reaction Al(N(CH3)2)3* + CuCl* → Al(N(CH3)2)3Cl* + Cu* on Al/Cu-terminated η2-CuAl(001) (axes b < c < a); rev-vdW-DF2; dTS(Cu-Cl), breaking bond: 3.46 angstrom; dTS(Al-Cl), forming bond: 2.42 angstrom; transition-state imaginary-mode wavenumber with immobile slab atoms, sign dropped: 57 1/cm; Q_ads^TS (Bader, net): -1.79 e; ZPE(TS) − ZPE(reactant state): 0.02 eV